Simulation summary

Crystal, Space group, System, Functional, Remark, Result
NiO8ICl, R3, "two-dimensional structure, 2-layer stack", DFT (r2SCAN), doubtful, electron affinity (EA) 6.8 eV
ZrTiN2, R-3m, "neutral Zr on the Ti site (Zr_{Ti}), 28-atom supercell", optB88-vdW, -, "near-Fermi-level density of states (DOS, window half-width ≈ 0.4 eV) 0.403 states/eV per atom"
trigonal PtBi2(10-10) slab, P31m, film thickness 17.3 Å, r²SCAN+SOC, -, "near-Fermi-level density of states (DOS, window half-width ≈ 0.2 eV) 0.493 states/eV per atom"
Ga2NAs(11-20) slab, R3m, film thickness 7.2 Å, DFT (r2SCAN), doubtful: it includes the strain energy of another functional's geometry, γ_surf 0.3 J/m^2
AlCl3, C2/m, "two-dimensional structure, 2-layer stack", DFT-LDA, -, computed energy band gap 5.0 eV
PtCuAl4, I422, "Pb atom occupying an Al lattice site (Pb_{Al}), sublattice concentration 1/16", revPBE, -, "near-Fermi-level density of states (DOS, window half-width ≈ 0.4 eV) 0.369 states/eV per atom"
RuPt4(001) slab, Immm, film thickness 20.7 Å, DFT (PBEsol), -, mean NN distance 2.680 angstrom; separation of the film's two opposite outermost atomic planes 19.02 angstrom; minimum atomic pair distance r_min 2.629 angstrom
In3AsSb2, P-3m1, "neutral native In interstitial (In_{i}), 24-atom supercell", DFT (PBEsol), -, "near-Fermi-level density of states (DOS, window half-width ≈ 0.4 eV) 0.366 states/eV per atom"